Sc-Hf-Rh-Cu compound ScHfRhCu [F-43m, No. 216] / r²SCAN (remark: metallic, and in good metals electrons carry most of the heat) / ratio of bulk modulus to shear modulus 3.00 / longitudinal sound velocity v$_{L}$ 4.65 km s⁻¹ / shear sound velocity 2.23 km s⁻¹ / mean sound velocity v$_{m}$ 2.51 km s⁻¹ / T$_{D}$ 291 K / amorphous limit of the lattice thermal conductivity 0.77 W/(m·K)
Rb$_{2}$CoO$_{3}$ (rubidium cobalt oxide) [Cmce, No. 64] / r²SCAN+U / ratio of bulk modulus to shear modulus 2.10 / longitudinal sound velocity v$_{L}$ 3.85 km s⁻¹ / shear sound velocity 2.08 km s⁻¹ / mean sound velocity v$_{m}$ 2.32 km s⁻¹ / T$_{D}$ 259 K / amorphous limit of the lattice thermal conductivity 0.63 W/(m·K)
Ta-Nb compound Ta$_{6}$Nb [R-3, No. 148] / r²SCAN (remark: metallic, and in good metals electrons carry most of the heat) / ratio of bulk modulus to shear modulus 3.20 / longitudinal sound velocity v$_{L}$ 4.26 km s⁻¹ / shear sound velocity 2.00 km s⁻¹ / mean sound velocity v$_{m}$ 2.25 km s⁻¹ / T$_{D}$ 256 K / amorphous limit of the lattice thermal conductivity 0.67 W/(m·K)
Sc-Ru-Pt-Ga compound Sc$_{3}$Ru$_{2}$PtGa$_{3}$ [P-62m, No. 189] / r²SCAN (remark: metallic, and in good metals electrons carry most of the heat) / ratio of bulk modulus to shear modulus 3.68 / longitudinal sound velocity v$_{L}$ 4.78 km s⁻¹ / shear sound velocity 2.13 km s⁻¹ / mean sound velocity v$_{m}$ 2.41 km s⁻¹ / T$_{D}$ 279 K / amorphous limit of the lattice thermal conductivity 0.76 W/(m·K)
marcasite FeTe2 [Pnnm] / r²SCAN / ratio of bulk modulus to shear modulus 1.22 / longitudinal sound velocity v$_{L}$ 5.01 km s⁻¹ / shear sound velocity 3.14 km s⁻¹ / mean sound velocity v$_{m}$ 3.46 km s⁻¹ / T$_{D}$ 372 K / amorphous limit of the lattice thermal conductivity 0.82 W/(m·K)
NiCo4S8 [F-43m] / r²SCAN (remark: metallic, and in good metals electrons carry most of the heat) / ratio of bulk modulus to shear modulus 1.76 / longitudinal sound velocity v$_{L}$ 5.38 km s⁻¹ / shear sound velocity 3.06 km s⁻¹ / mean sound velocity v$_{m}$ 3.40 km s⁻¹ / T$_{D}$ 406 K / amorphous limit of the lattice thermal conductivity 1.0 W/(m·K)
Au$_{2}$BaAsSe$_{4}$ [I222, No. 23] / r²SCAN+rVV10 (remark: metallic, and in good metals electrons carry most of the heat) / ratio of bulk modulus to shear modulus 5.52 / longitudinal sound velocity v$_{L}$ 2.42 km s⁻¹ / shear sound velocity 0.93 km s⁻¹ / mean sound velocity v$_{m}$ 1.05 km s⁻¹ / T$_{D}$ 103 K / amorphous limit of the lattice thermal conductivity 0.26 W/(m·K)
MgAl$_{10}$O$_{16}$ (magnesium aluminum oxide) [R3m, No. 160] / r²SCAN / ratio of bulk modulus to shear modulus 1.84 / longitudinal sound velocity v$_{L}$ 9.92 km s⁻¹ / shear sound velocity 5.57 km s⁻¹ / mean sound velocity v$_{m}$ 6.20 km s⁻¹ / T$_{D}$ 879 K / amorphous limit of the lattice thermal conductivity 2.7 W/(m·K)
ZrPd3Zn2 [P4/mmm] / r²SCAN (remark: metallic, and in good metals electrons carry most of the heat) / ratio of bulk modulus to shear modulus 3.38 / longitudinal sound velocity v$_{L}$ 4.68 km s⁻¹ / shear sound velocity 2.16 km s⁻¹ / mean sound velocity v$_{m}$ 2.43 km s⁻¹ / T$_{D}$ 291 K / amorphous limit of the lattice thermal conductivity 0.81 W/(m·K)
Co$_{2}$BaGeAs [I4mm, No. 107] / r²SCAN (remark: metallic, and in good metals electrons carry most of the heat) / ratio of bulk modulus to shear modulus 1.72 / longitudinal sound velocity v$_{L}$ 4.13 km s⁻¹ / shear sound velocity 2.36 km s⁻¹ / mean sound velocity v$_{m}$ 2.62 km s⁻¹ / T$_{D}$ 288 K / amorphous limit of the lattice thermal conductivity 0.67 W/(m·K)
ytterbium(III) oxide (Yb$_{2}$O$_{3}$) [Ia-3, No. 206] / r²SCAN / ratio of bulk modulus to shear modulus 2.26 / longitudinal sound velocity v$_{L}$ 5.16 km s⁻¹ / shear sound velocity 2.73 km s⁻¹ / mean sound velocity v$_{m}$ 3.05 km s⁻¹ / T$_{D}$ 376 K / amorphous limit of the lattice thermal conductivity 1.0 W/(m·K); vs experimental value: longitudinal speed of sound = 5.098 km/s (Mn2O3 type, polycrystal, 298 K, resonance), transverse speed of sound = 2.801 km/s (Mn2O3 type, polycrystal, 298 K, resonance), Debye temperature = 384.9 K (Mn2O3 type, polycrystal, 298 K, from elastic constants)
HfNiSi$_{3}$ (hafnium nickel silicide) [Cmmm, No. 65] / r²SCAN (remark: metallic, and in good metals electrons carry most of the heat) / ratio of bulk modulus to shear modulus 1.66 / longitudinal sound velocity v$_{L}$ 6.31 km s⁻¹ / shear sound velocity 3.65 km s⁻¹ / mean sound velocity v$_{m}$ 4.05 km s⁻¹ / T$_{D}$ 492 K / amorphous limit of the lattice thermal conductivity 1.3 W/(m·K)
Sc2Zn3 [Cmcm] / r²SCAN (remark: metallic, and in good metals electrons carry most of the heat) / ratio of bulk modulus to shear modulus 1.60 / longitudinal sound velocity v$_{L}$ 5.33 km s⁻¹ / shear sound velocity 3.11 km s⁻¹ / mean sound velocity v$_{m}$ 3.45 km s⁻¹ / T$_{D}$ 393 K / amorphous limit of the lattice thermal conductivity 0.94 W/(m·K)
CaGaAlS4 [Cmcm] / r²SCAN / ratio of bulk modulus to shear modulus 3.10 / longitudinal sound velocity v$_{L}$ 5.58 km s⁻¹ / shear sound velocity 2.65 km s⁻¹ / mean sound velocity v$_{m}$ 2.98 km s⁻¹ / T$_{D}$ 313 K / amorphous limit of the lattice thermal conductivity 0.75 W/(m·K)
Ti-Sn-Bi compound TiSnBi [Fddd, No. 70] / r²SCAN (remark: metallic, and in good metals electrons carry most of the heat) / ratio of bulk modulus to shear modulus 1.86 / longitudinal sound velocity v$_{L}$ 3.97 km s⁻¹ / shear sound velocity 2.22 km s⁻¹ / mean sound velocity v$_{m}$ 2.47 km s⁻¹ / T$_{D}$ 258 K / amorphous limit of the lattice thermal conductivity 0.58 W/(m·K)
Sc$_{3}$HfTi$_{2}$N$_{6}$ (scandium hafnium titanium nitride) [C2/m, No. 12] / r²SCAN (remark: metallic, and in good metals electrons carry most of the heat) / ratio of bulk modulus to shear modulus 1.32 / longitudinal sound velocity v$_{L}$ 8.84 km s⁻¹ / shear sound velocity 5.42 km s⁻¹ / mean sound velocity v$_{m}$ 5.98 km s⁻¹ / T$_{D}$ 808 K / amorphous limit of the lattice thermal conductivity 2.3 W/(m·K)